DFT results

Compound & Symmetry & Case & Method & Result \\
\hline
VNO$_2$F$_6$ & Cmmm & at a pressure of 2 GPa & HSE06+D3(BJ) & lowest optical phonon at the zone centre (negative if imaginary) 17.78 cm⁻¹ \\
CsRbSe & F$\bar{4}$3m & - & PBEsol & lowest optical phonon at the zone centre (negative if imaginary) 66.94 cm⁻¹; mean electronic relative permittivity 3.544; long-wavelength refractive index (mean over directions) 1.883; birefringence (extraordinary less ordinary index) 0.000 \\
In4Al3Sb6As & R3m & - & PBEsol & lowest optical phonon at the zone centre (negative if imaginary) 21.83 cm⁻¹ \\
Pd$_3$InC & Pm$\bar{3}$m & - & PBEsol & lowest optical phonon at the zone centre (negative if imaginary) 68.43 cm⁻¹ \\
MoN & P6$_3$/mmc & +0.5% strain applied along the [0001] axis & r2SCAN & lowest optical phonon at the zone centre (negative if imaginary) 112.0 cm⁻¹ \\
La$_2$Rh$_6$BC & Fm$\bar{3}$m & - & r2SCAN & lowest optical phonon at the zone centre (negative if imaginary) 76.09 cm⁻¹ \\
LuHfTaO$_6$ & P4$_2$nm & - & MACE-MPA-0+D3(BJ) (machine-learned potential) & lowest optical phonon at the zone centre (negative if imaginary) 68.23 cm⁻¹ \\
TiFeO3 & Amm2 & - & HISS & lowest optical phonon at the zone centre (negative if imaginary) 79.25 cm⁻¹ \\
Mg$_2$CdZnO$_4$ & P$\bar{4}$m2 & -0.5% strain applied along the [001] axis & PBEsol & lowest optical phonon at the zone centre (negative if imaginary) 76.77 cm⁻¹; mean electronic relative permittivity 4.191; long-wavelength refractive index (mean over directions) 2.047 \\
La$_6$AsP$_3$Se$_2$ & C2 & +1.6% biaxial strain parallel to (100) & r2SCAN & lowest optical phonon at the zone centre (negative if imaginary) 90.18 cm⁻¹ \\
Sc$_6$Bi$_3$TeSe$_2$ & C2/m & - & SevenNet-0 (machine-learned potential) & lowest optical phonon at the zone centre (negative if imaginary) 20.21 cm⁻¹ \\
NiAuCu2Sn8 & I4/mmm & - & r2SCAN & lowest optical phonon at the zone centre (negative if imaginary) 54.10 cm⁻¹ \\